PBEsol on r2SCAN geometries run on fluorinated monoclinic HfO2(-111), with 18.3 F per nm², recoil ejection of HfF from the surface, kick along the outward normal to the group HfF as a whole, which has 4 Hf-O and 4 Hf-F bonds to the surface and whose Hf lies 2.02 Å below the highest atom, 1.31 nm² cell at 0 K (remark: not checked against measurements) finished: rigid separation energy of neutral HfF from the surface (no atoms relaxed) = 19.66 eV